Relaxed structures from a DFT study of Fe on Si's site at the C core of the 90° Shockley partial in SiC (F-43m)

They can include metastable forms and reference structures, such as a clean host or a free molecule. Learned potentials proposed many of the starting structures, and made any amorphous part.

The defect in the dipole's cell (C288FeSi287, net moment 4 μB), relaxed in r2SCAN:
576
Lattice="15.0888 -15.1411 0.0158 16.9147 15.1411 -0.0209 0 0 12.3218" pbc="T T T"
Si 17.453 -12.285 0.012
C 12.044 -10.422 0.01
Si 13.829 -9.783 0.009
C 8.441 -7.878 0.016
C 13.821 -7.886 0.006
Si 15.607 -7.256 0.006
C 15.649 -5.364 0.005
C 20.934 -5.377 0.006
Si 22.708 -4.784 0.023
Si 6.6 -4.691 0.011
Si 17.437 -4.733 0.003
C 22.773 -2.894 0.028
C 27.853 -2.938 0.018
C 6.524 -2.801 0.006
Si 2.873 -2.193 0.012
Si 14.038 -2.198 0.002
C 2.612 -0.307 0.033
C 14.298 -0.315 0.002
Si 0.806 0.321 0.005
Si 6.049 0.362 0.017
C 27.241 2.141 0.001
C 16.278 2.211 -0.003
Si 18.078 2.844 -0.007
Si 29.026 2.819 -0.008
Si 12.823 2.895 -0.001
C 18.152 4.735 0
C 23.537 4.703 0.034
C 12.867 4.761 0.005
Si 25.344 5.333 0.005
Si 14.629 5.374 0.002
Si 19.948 5.359 0.004
C 9.34 7.239 -0.003
C 14.637 7.25 0.006
C 19.965 7.257 0.002
Si 11.105 7.845 0.019
Si 16.401 7.886 0
Si 21.754 7.895 0.007
C 11.084 9.707 0.047
C 16.364 9.773 -0.003
C 21.73 9.795 -0.003
Si 12.833 10.34 0.01
Si 18.127 10.41 -0.007
C 18.03 12.299 -0.013
Si 14.471 12.903 -0.014
Si 10.914 0.499 0.138
Si 23.522 2.774 0.058
Si 24.549 -2.315 0.174
C 25.139 -0.509 0.732
Si 8.813 0.505 1.166
C 9.412 -2.731 1.448
C 26.629 -0.516 1.375
C 13.043 -12.939 1.546
Si 14.806 -12.297 1.55
C 14.734 -10.408 1.548
C 20.029 -10.366 1.53
Si 16.502 -9.772 1.547
C 11.129 -7.886 1.547
C 16.491 -7.885 1.545
C 21.776 -7.882 1.537
Si 12.929 -7.255 1.548
Si 18.262 -7.25 1.544
C 12.969 -5.353 1.547
C 18.297 -5.368 1.543
C 7.55 -5.293 1.547
Si 20.072 -4.751 1.545
Si 9.368 -4.659 1.508
Si 14.775 -4.73 1.546
C 20.16 -2.866 1.539
C 14.884 -2.837 1.547
Si 11.341 -2.152 1.526
Si 16.703 -2.204 1.538
C 22.191 -0.377 1.488
C 16.943 -0.318 1.524
Si 18.768 0.314 1.496
Si 30.167 0.308 1.513
C 3.257 2.23 1.534
C 13.647 2.217 1.54
C 18.957 2.202 1.528
C 8.447 2.318 1.466
Si 15.424 2.848 1.539
Si 20.788 2.811 1.534
Si 4.979 2.904 1.517
Si 10.199 2.944 1.524
C 15.495 4.734 1.542
C 20.842 4.715 1.542
C 26.239 4.667 1.538
C 10.219 4.793 1.538
Si 6.695 5.402 1.507
Si 11.989 5.376 1.544
Si 17.273 5.368 1.54
C 17.29 7.259 1.541
Si 13.75 7.865 1.549
Si 19.07 7.894 1.54
C 19.04 9.79 1.536
Si 15.464 10.392 1.538
Si 20.82 10.435 1.535
C 15.373 12.277 1.528
Si 17.109 12.93 1.525
C 16.883 14.821 1.519
Si 11.126 -9.805 1.552
Si 23.547 -7.296 1.55
Si 7.543 -7.226 1.559
C 23.546 -5.447 1.559
Si 25.297 -4.846 1.625
C 3.824 -2.81 1.556
Si 26.987 -2.351 1.574
Si 21.936 -2.269 1.554
Si 5.609 -2.142 1.569
C 5.334 -0.255 1.614
C 11.758 -0.3 1.589
Si 3.477 0.345 1.564
Si 13.502 0.327 1.558
Si 26.259 2.725 1.552
Si 22.648 5.341 1.569
C 11.99 7.238 1.556
C 22.664 7.263 1.551
C 13.718 9.739 1.553
C 25.278 -3.003 1.722
C 24.374 2.121 1.653
Si 23.934 0.241 1.896
C 9.092 -0.276 2.894
Si 8.602 -2.103 3.021
C 29.289 -0.341 3.022
Si 21.346 0.272 3.016
Si 27.422 0.256 2.982
Si 7.576 2.947 3.014
C 7.578 4.801 3.042
C 15.709 -12.927 3.089
Si 17.46 -12.286 3.093
C 12.047 -10.423 3.089
C 17.392 -10.402 3.087
Si 13.831 -9.783 3.088
Si 19.147 -9.76 3.081
C 8.441 -7.88 3.096
C 13.823 -7.887 3.086
C 19.132 -7.888 3.082
Si 15.608 -7.257 3.085
Si 20.896 -7.274 3.08
Si 10.236 -7.23 3.084
C 15.649 -5.366 3.084
C 20.907 -5.415 3.085
C 10.258 -5.301 3.071
Si 22.674 -4.845 3.092
Si 12.083 -4.704 3.086
Si 17.435 -4.735 3.082
Si 6.652 -4.633 3.094
C 22.683 -3.017 3.089
C 27.862 -2.919 3.116
C 12.168 -2.806 3.096
C 17.541 -2.847 3.079
C 6.646 -2.665 3.092
Si 2.866 -2.195 3.09
Si 14.028 -2.192 3.089
Si 19.332 -2.222 3.075
C 2.621 -0.305 3.088
C 14.3 -0.309 3.11
C 19.552 -0.333 3.053
Si 0.819 0.323 3.072
Si 10.865 0.345 3.091
Si 16.107 0.323 3.083
C 11.014 2.235 3.059
C 16.284 2.21 3.077
C 21.655 2.161 3.094
C 27.24 2.159 3.066
C 5.82 2.352 3.069
Si 18.083 2.843 3.072
Si 29.028 2.818 3.061
Si 12.789 2.851 3.075
C 12.846 4.731 3.083
C 18.157 4.736 3.077
C 23.541 4.691 3.128
Si 25.349 5.331 3.086
Si 9.342 5.397 3.073
Si 14.618 5.358 3.082
Si 19.953 5.363 3.081
C 14.63 7.239 3.086
C 9.339 7.25 3.082
C 19.975 7.269 3.079
Si 11.109 7.842 3.102
Si 16.396 7.881 3.081
Si 21.769 7.913 3.085
C 11.095 9.693 3.131
C 16.361 9.768 3.078
C 21.761 9.836 3.076
Si 12.834 10.347 3.1
Si 18.124 10.408 3.075
C 18.026 12.297 3.066
Si 14.473 12.912 3.063
Si 6.012 0.502 3.216
Si 23.529 2.768 3.183
Si 24.364 -2.343 3.268
C 23.836 -0.51 3.751
Si 8.105 0.51 4.25
C 22.301 -0.499 4.408
C 8.436 2.32 4.549
C 13.035 -12.939 4.625
Si 14.804 -12.301 4.629
C 14.732 -10.41 4.629
C 20.027 -10.363 4.63
Si 11.147 -9.78 4.629
Si 16.501 -9.774 4.628
C 11.14 -7.872 4.623
C 16.488 -7.887 4.626
C 21.778 -7.88 4.621
Si 18.259 -7.255 4.622
Si 23.548 -7.285 4.637
Si 7.542 -7.228 4.636
Si 12.935 -7.248 4.625
C 12.974 -5.352 4.622
C 18.29 -5.376 4.623
C 23.547 -5.43 4.644
C 7.55 -5.297 4.633
Si 20.063 -4.766 4.622
Si 9.366 -4.661 4.623
Si 14.778 -4.73 4.624
C 20.14 -2.892 4.62
C 3.806 -2.827 4.624
C 14.89 -2.841 4.623
C 9.404 -2.733 4.619
Si 21.91 -2.327 4.611
Si 26.967 -2.278 4.637
Si 16.702 -2.205 4.62
Si 5.575 -2.142 4.629
C 26.74 -0.385 4.558
C 16.941 -0.319 4.619
Si 3.415 0.336 4.648
Si 13.439 0.338 4.647
Si 18.742 0.317 4.599
Si 30.157 0.308 4.577
C 3.25 2.23 4.623
C 13.635 2.219 4.62
C 18.946 2.207 4.614
Si 15.422 2.844 4.616
Si 20.771 2.826 4.616
Si 26.337 2.808 4.637
Si 4.975 2.91 4.62
Si 10.193 2.899 4.598
C 15.492 4.731 4.621
C 20.836 4.726 4.624
C 26.277 4.714 4.621
C 10.214 4.765 4.609
Si 6.697 5.4 4.593
Si 11.983 5.365 4.626
Si 17.273 5.365 4.618
Si 22.643 5.351 4.646
C 11.989 7.23 4.638
C 17.289 7.255 4.62
C 22.661 7.267 4.629
Si 13.75 7.86 4.628
Si 19.068 7.89 4.619
C 13.722 9.732 4.631
C 19.037 9.783 4.614
Si 15.466 10.393 4.618
Si 20.814 10.427 4.614
C 15.375 12.282 4.607
Si 17.113 12.931 4.605
C 16.89 14.824 4.589
Si 25.305 -4.829 4.683
C 25.284 -2.977 4.739
Si 11.298 -2.154 4.651
C 5.161 -0.28 4.683
C 11.578 -0.27 4.694
C 24.555 2.147 4.738
Si 24.995 0.262 4.955
C 7.824 -0.283 5.961
Si 21.503 0.267 6.038
Si 8.32 -2.136 6.093
C 19.631 -0.335 6.099
C 29.361 -0.342 6.131
Si 27.567 0.261 6.091
C 21.684 2.166 6.131
C 5.871 2.257 6.145
Si 7.586 2.934 6.102
C 7.577 4.79 6.128
Si 9.343 5.385 6.147
C 18.032 12.299 6.149
Si 14.475 12.905 6.146
C 15.704 -12.927 6.173
Si 17.454 -12.285 6.174
C 12.051 -10.415 6.172
C 17.392 -10.397 6.169
Si 13.834 -9.779 6.171
Si 19.146 -9.743 6.163
C 8.442 -7.877 6.177
C 13.823 -7.883 6.168
C 19.137 -7.869 6.163
Si 15.608 -7.255 6.167
Si 20.907 -7.254 6.161
Si 10.241 -7.239 6.164
C 15.647 -5.364 6.166
C 20.93 -5.381 6.166
C 10.273 -5.326 6.151
Si 22.704 -4.786 6.182
Si 6.6 -4.69 6.172
Si 12.092 -4.715 6.162
Si 17.435 -4.734 6.163
C 22.759 -2.9 6.182
C 27.852 -2.924 6.17
C 6.525 -2.8 6.167
C 12.198 -2.824 6.161
C 17.543 -2.845 6.161
Si 2.874 -2.193 6.174
Si 14.038 -2.198 6.163
Si 19.34 -2.219 6.151
C 2.613 -0.306 6.196
C 14.298 -0.315 6.165
Si 0.808 0.322 6.169
Si 16.098 0.322 6.152
Si 6.048 0.363 6.178
C 16.277 2.21 6.158
C 27.263 2.157 6.169
C 11.07 2.344 6.153
Si 18.077 2.844 6.153
Si 23.537 2.77 6.216
Si 29.039 2.829 6.157
Si 12.823 2.895 6.16
C 18.151 4.734 6.16
C 23.543 4.694 6.183
C 12.867 4.76 6.166
Si 25.348 5.335 6.164
Si 14.63 5.373 6.163
Si 19.946 5.36 6.162
C 9.341 7.24 6.157
C 14.638 7.248 6.167
C 19.965 7.258 6.162
Si 11.106 7.846 6.179
Si 16.401 7.886 6.161
Si 21.753 7.897 6.165
C 11.086 9.709 6.206
C 16.366 9.772 6.159
C 21.729 9.797 6.156
Si 12.832 10.348 6.167
Si 18.128 10.41 6.155
Si 24.528 -2.324 6.327
Si 10.914 0.498 6.299
C 25.062 -0.501 6.759
Si 8.813 0.505 7.327
C 26.587 -0.502 7.481
C 9.412 -2.73 7.61
C 22.166 -0.372 7.633
C 8.447 2.318 7.627
C 13.044 -12.938 7.712
Si 14.808 -12.297 7.714
C 14.734 -10.407 7.711
C 20.029 -10.366 7.692
Si 11.127 -9.804 7.713
Si 16.503 -9.772 7.709
C 11.129 -7.886 7.708
C 16.491 -7.885 7.706
C 21.776 -7.882 7.698
Si 12.929 -7.254 7.709
Si 18.262 -7.25 7.705
Si 23.547 -7.295 7.71
Si 7.543 -7.225 7.718
C 12.969 -5.352 7.709
C 18.296 -5.368 7.704
C 23.546 -5.446 7.718
C 7.55 -5.292 7.708
Si 20.071 -4.751 7.705
Si 9.369 -4.659 7.669
Si 14.775 -4.73 7.707
C 20.157 -2.866 7.699
C 3.824 -2.81 7.718
C 14.885 -2.837 7.709
Si 21.931 -2.265 7.709
Si 26.974 -2.339 7.715
Si 11.341 -2.152 7.688
Si 16.703 -2.204 7.701
Si 5.61 -2.141 7.73
C 16.944 -0.318 7.689
Si 3.478 0.345 7.727
Si 13.503 0.326 7.72
Si 18.769 0.313 7.66
Si 30.165 0.309 7.679
C 3.257 2.23 7.696
C 13.647 2.217 7.701
C 18.957 2.202 7.686
Si 26.259 2.728 7.712
Si 15.424 2.848 7.701
Si 20.787 2.814 7.687
Si 4.979 2.905 7.678
Si 10.199 2.944 7.685
C 15.495 4.733 7.703
C 20.842 4.718 7.699
C 26.239 4.668 7.699
C 10.219 4.793 7.699
Si 22.647 5.347 7.719
Si 6.695 5.402 7.668
Si 11.989 5.376 7.705
Si 17.274 5.368 7.701
C 11.99 7.238 7.717
C 17.291 7.259 7.702
C 22.663 7.266 7.705
Si 13.75 7.865 7.707
Si 19.07 7.894 7.701
C 13.718 9.739 7.708
C 19.041 9.789 7.698
Si 15.465 10.392 7.699
Si 20.82 10.435 7.696
C 15.373 12.277 7.688
Si 17.109 12.93 7.687
C 16.882 14.821 7.684
Si 25.298 -4.846 7.783
C 5.334 -0.255 7.775
C 11.758 -0.3 7.75
C 24.369 2.126 7.804
C 25.274 -3.003 7.866
Si 23.917 0.258 7.982
C 9.092 -0.276 9.055
Si 27.37 0.244 9.138
C 17.393 -10.401 9.248
Si 13.828 -9.786 9.249
Si 19.148 -9.759 9.242
C 13.822 -7.889 9.247
C 19.133 -7.886 9.243
Si 15.608 -7.257 9.246
Si 20.897 -7.272 9.241
Si 10.235 -7.23 9.245
C 15.65 -5.366 9.245
C 20.91 -5.411 9.245
C 10.258 -5.301 9.232
Si 12.083 -4.704 9.248
Si 17.437 -4.734 9.244
C 22.693 -3.008 9.246
C 17.546 -2.846 9.242
Si 19.339 -2.22 9.238
Si 8.602 -2.103 9.182
C 19.568 -0.331 9.221
C 29.267 -0.343 9.179
Si 0.818 0.323 9.235
Si 16.109 0.323 9.247
Si 21.364 0.287 9.174
C 27.223 2.147 9.23
C 11.014 2.236 9.22
C 16.285 2.211 9.238
C 21.648 2.172 9.249
C 5.82 2.352 9.23
Si 18.084 2.843 9.232
Si 29.018 2.81 9.225
Si 7.576 2.947 9.175
Si 12.789 2.852 9.236
C 12.846 4.731 9.244
C 18.158 4.736 9.238
C 7.578 4.801 9.203
Si 25.344 5.333 9.244
Si 9.341 5.397 9.234
Si 14.618 5.359 9.242
Si 19.954 5.363 9.241
C 9.338 7.25 9.243
C 14.63 7.239 9.246
C 19.976 7.269 9.24
Si 16.396 7.881 9.242
Si 21.77 7.913 9.244
C 16.361 9.768 9.239
C 21.762 9.835 9.236
Si 18.124 10.407 9.236
C 18.025 12.296 9.228
Si 14.465 12.91 9.22
C 15.71 -12.927 9.252
Si 17.46 -12.286 9.255
C 12.042 -10.428 9.25
C 8.44 -7.879 9.256
Si 22.677 -4.842 9.251
Si 6.652 -4.633 9.254
C 27.856 -2.926 9.259
C 12.168 -2.806 9.257
C 6.646 -2.666 9.253
Si 2.865 -2.196 9.251
Si 14.029 -2.192 9.252
C 2.62 -0.305 9.25
C 14.301 -0.309 9.272
Si 10.865 0.346 9.252
Si 23.509 2.793 9.33
C 23.532 4.709 9.273
Si 11.108 7.841 9.262
C 11.093 9.692 9.289
Si 12.832 10.343 9.253
Si 24.388 -2.349 9.41
Si 6.012 0.502 9.377
C 23.857 -0.497 9.775
Si 8.105 0.51 10.412
C 22.373 -0.484 10.558
C 26.739 -0.462 10.72
Si 30.142 0.304 10.737
C 8.436 2.32 10.71
C 16.883 14.823 10.747
C 13.029 -12.943 10.785
Si 14.8 -12.303 10.79
C 14.729 -10.411 10.79
C 20.027 -10.363 10.791
Si 11.139 -9.788 10.79
Si 16.5 -9.775 10.789
C 11.136 -7.877 10.784
C 16.489 -7.887 10.787
C 21.777 -7.88 10.782
Si 12.933 -7.251 10.786
Si 18.261 -7.253 10.784
Si 23.547 -7.286 10.798
Si 7.542 -7.227 10.797
C 12.974 -5.354 10.783
C 18.295 -5.372 10.785
C 23.545 -5.431 10.805
C 7.55 -5.297 10.794
Si 20.07 -4.761 10.784
Si 25.302 -4.835 10.844
Si 9.366 -4.662 10.784
Si 14.778 -4.731 10.785
C 20.158 -2.882 10.781
C 3.806 -2.829 10.785
C 14.892 -2.841 10.785
C 9.404 -2.733 10.78
Si 21.937 -2.321 10.775
Si 26.978 -2.311 10.796
Si 11.298 -2.154 10.812
Si 16.706 -2.204 10.782
Si 5.574 -2.143 10.79
C 5.161 -0.281 10.843
C 16.948 -0.318 10.781
Si 3.416 0.336 10.809
Si 13.438 0.338 10.808
Si 18.752 0.318 10.763
C 3.25 2.23 10.784
C 13.636 2.219 10.781
C 18.946 2.208 10.776
Si 15.422 2.845 10.777
Si 20.768 2.828 10.778
Si 26.299 2.786 10.792
Si 4.975 2.91 10.781
Si 10.193 2.899 10.759
C 15.493 4.732 10.782
C 20.836 4.727 10.786
C 26.264 4.705 10.781
C 10.214 4.765 10.769
Si 6.697 5.4 10.754
Si 11.983 5.366 10.786
Si 17.273 5.365 10.779
Si 22.643 5.353 10.806
C 11.988 7.23 10.799
C 17.289 7.255 10.781
C 22.661 7.269 10.79
Si 13.749 7.86 10.788
Si 19.069 7.889 10.781
C 13.719 9.732 10.79
C 19.037 9.782 10.775
Si 15.463 10.392 10.778
Si 20.814 10.426 10.775
C 15.37 12.281 10.766
Si 17.108 12.931 10.765
C 25.282 -2.981 10.898
C 11.577 -0.27 10.855
C 24.472 2.216 10.868
Fe 24.919 0.263 11.171
C 7.824 -0.283 12.122
Si 21.532 0.275 12.216
C 15.703 -12.927 12.332
C 17.392 -10.397 12.329
Si 19.146 -9.742 12.324
C 19.138 -7.868 12.324
Si 20.908 -7.253 12.323
Si 10.24 -7.24 12.325
C 10.273 -5.327 12.312
Si 12.092 -4.716 12.323
C 12.198 -2.824 12.322
C 17.549 -2.843 12.321
Si 19.349 -2.217 12.313
Si 8.32 -2.136 12.254
C 19.651 -0.334 12.261
C 29.349 -0.345 12.29
Si 27.531 0.238 12.257
Si 16.097 0.323 12.312
C 21.677 2.168 12.298
C 5.871 2.257 12.306
C 11.07 2.344 12.314
Si 7.585 2.933 12.263
C 7.577 4.789 12.289
Si 9.343 5.384 12.308
